First-principles data

According to rev-vdW-DF2//r²SCAN+rVV10, the reaction O-InMe2* + NH3 → O-InMe(NH2)* + CH4 (co-reactant's ligand exchange; following O-H* + InMe3 → O-InMe2* + CH4; the grafted In is bonded to one O and one OH of the surface) on α-cristobalite SiO<sub>2</sub>(101) terminated by 4.9 non-geminal single silanol groups per nm² (slab model with a 1.63 nm² lateral cell) (remark: r2SCAN+rVV10 missed its lab check on barriers) has a forward reaction barrier from the adsorbed state of 1.11 eV, a transition-state energy relative to the separated reactants of 0.33 eV and a barrier for the back reaction of the adsorbed products of 1.06 eV.
According to ωB97X-D3(BJ), gaseous S(OH)⁻ (singlet, anion of: hydroxosulfur) has a mode 1 harmonic frequency (3 modes sorted low to high) of 679 cm⁻¹, a mode 2 harmonic frequency (3 modes sorted low to high) of 1081 cm⁻¹ and a mode 3 harmonic frequency (3 modes sorted low to high) of 3894 cm⁻¹.
At the HSE06 on r²SCAN+rVV10 geometries level, the layered hexagonal polymorph of GaN (kept unbuckled) containing 4.17% zinc in its cation sublattice and 4.17% oxygen in its anion sublattice (fully relaxed, single Ga<sub>46</sub>Zn<sub>2</sub>N<sub>46</sub>O<sub>2</sub> SQS) (remark: not checked against measurements) shows a total energy difference with respect to the wurtzite phase of 462.9 meV per formula unit.
According to transition-state theory on optB88-vdW//r²SCAN+rVV10, HfCl4 adsorbed on a full inhibitor layer of butanethiol (bound by BuSH → C4H9S* + ½ H2; 6.1 per nm²), less one molecule per cell, on clean Cu(111) surface (1.48 nm² of surface per supercell) (remark: not checked against measurements; with estimated vibrations) has an Arrhenius E<sub>a</sub> for molecular desorption at 250 °C of 0.58 eV, a log10(k<sub>des</sub>/s⁻¹) for molecular desorption at 150 °C of 9.6, a log10(k<sub>des</sub>/s⁻¹) for molecular desorption at 250 °C of 10.9 and a log10(k<sub>des</sub>/s⁻¹) for molecular desorption at 350 °C of 11.8.
According to DFT-r2SCAN, an O atom (bonded to 1 In and 2 Zn; 3.81 Å from the defect) at an O vacancy holding one H (charge -1; as H on metal; the missing O was bonded to 2 Ga and 1 Zn; nearest metals Zn at 1.6 Å, Ga at 1.8 Å, Ga at 1.9 Å, Zn at 3.2 Å and In at 3.3 Å) in amorphous InGaZnO4 (remark: not checked against measurements; a learned potential made the glass; it may ionize in a larger cell; metals trap two of the electrons, and in HSE06 such forms are almost never as stable as charge +1; without the cell's charged background, about 0.2 eV higher per unit of positive charge; with the core hole its sign may differ) has an initial-state oxygen 1s core-electron binding energy minus its mean value in the film without defects of -0.60 eV and an initial-state chemical shift of the O 1s XPS binding energy from the same atom's defect-free value of 0.06 eV.
At the DFT (LDA) level, monoclinic (P21/c) HfO2 with Sn on 37.5% of the cation sites (stress-free, one quasi-random Hf20Sn12O64 cell) (remark: the monoclinic phase is strongly distorted) shows a direction-averaged clamped-strain static permittivity of 19.2, a lowest eigenvalue of the clamped static dielectric tensor of 14.2, a middle eigenvalue of the static dielectric tensor at fixed strain of 18.6 and a largest principal static ε<sub>r</sub> at constant strain of 24.8.
At the ωB97M-V/C-PCM//B3LYP-D4 with no outer waters and a literature proton hydration energy level, the aqueous half-reaction [VOF4(H2O)]⁻ + e⁻ ⇌ [VOF4]²⁻ + H2O (remark: the same calculation in ωB97M-V/SMD missed its lab check) shows an E°_red (vs. SHE) of 0.70 V.
According to r²SCAN+rVV10, HfCl<sub>4</sub> adsorbed on the hydroxylated (0001) surface of wurtzite ZnO with 5.6 bridging OH per nm² (0.92 intact molecules per nm²) (remark: the slab has an unscreened polarization field; a bond of the surface opens) has a shortest bond length between an Cl atom of the adsorbate and an Zn atom of the surface of 2.42 Å, a shortest bond length between an Hf atom of the adsorbate and an O atom of the surface of 1.84 Å and a largest-magnitude change in Hf-Cl bond length on adsorption (signed) of 0.248 Å.
According to HSE06-D3(BJ)//r²SCAN+rVV10, the reaction Al* + 3 F* + CH3OH(g) → Al vacancy + AlF2(OCH3)(g) + HF(g) at a top Al atom (originally bonded to 4 F and 2 O) on amorphous AlOF (after surface restructuring, in a cell of 1.39 nm²) (remark: r2SCAN+rVV10 missed its lab check on which materials etch; one site of one small amorphous model) has an overall energy of reaction per atom etched of 5.73 eV.
According to ωB97M-V with measured sublimation enthalpies, the reaction Ir(EtCp)(cod)(g) + 39/2 H2(g) → Ir(s) + 15 CH4(g) (cod: 1,5-cyclooctadiene) (remark: this method missed its lab check) has a Δ<sub>r</sub>H(298 K) of -13.89 eV.
According to harmonic transition-state theory on RPBE//rev-vdW-DF2, dissociation of adsorbed MoO<sub>2</sub>(acac) into adsorbed MoO<sub>2</sub> and adsorbed acetylacetonate on the (110) surface of Mo (acac: acetylacetonate) (remark: the barrier may be too low, as DFT didn't follow the whole path; an earlier saddle may be higher) has a 200 °C forward rate constant, log10(k/s⁻¹) of 9.1, a 300 °C forward rate constant, log10(k/s⁻¹) of 10.0, a 400 °C forward rate constant, log10(k/s⁻¹) of 10.7 and a log₁₀(k_−1/s⁻¹), reverse step, per site with θ = 1 for each reacting adsorbate, T = 300 °C of 3.9.
At the ωB97X-D3(BJ) level, gaseous HfHF (name: fluorohydridohafnium) shows a mode 1 harmonic frequency (3 modes sorted low to high) of 352 cm⁻¹, a mode 2 harmonic frequency (3 modes sorted low to high) of 653 cm⁻¹ and a mode 3 harmonic frequency (3 modes sorted low to high) of 1706 cm⁻¹.
According to DFT-r2SCAN, vacancy-mediated molybdenum diffusion in AlNi (space group Pm-3m, no. 221) (substituting for Ni, as a complex with a vacant Ni site) (remark: not checked against measurements; an upper bound; activation energies built on it missed their lab check) has a migration energy for three-dimensional diffusion of 2.82 eV and a highest saddle-point energy for solute jumps, relative to the most stable solute–vacancy pair of 2.60 eV.
According to rev-vdW-DF2, the surface reaction CNH<sub>2</sub>(ads) → NH<sub>2</sub>(ads) + C(ads) on Mo/N-terminated β-Mo<sub>2</sub>N(001) has a C–N distance in the transition state, breaking bond of 2.00 Å, an absolute value of the transition-state imaginary frequency, frozen slab of 420 cm⁻¹, a net atomic Bader charges summed over the adsorbate in the transition state of -1.26 e and a ΔZPE‡ (forward) of -0.09 eV.
At the DFT-r2SCAN level, an isolated 0.61 nm thick (111) slab of TiN (space group Fm-3m, no. 225) (thickness 5 atomic layers, two Ti-terminated surfaces, T = 300 K, I ∥ [1-21]) (remark: not checked against measurements; magnetic here, unlike the bulk, perhaps spuriously) shows a conductance per unit width in the ballistic limit of 4.98 G₀/nm, a Sharvin conductance per unit area of 0.632 ×10¹⁵ S/m², a bulk-normalized ballistic conductance per area of 0.493, a fraction of bulk conductivity at the same constant scattering time of 0.228 and a relative contribution of the majority spin channel to the total ballistic conductance of 17 %.
At the one-shot HSE06 on r²SCAN+rVV10 orbitals and geometries level, a free-standing (011) film of 4 cation layers cut from monoclinic (P21/c) ZrO2 (bare) (remark: this method missed its lab check; the k-mesh can miss a band edge) shows an ionisation potential from the bulk valence band maximum averaged over the two faces of 7.06 eV.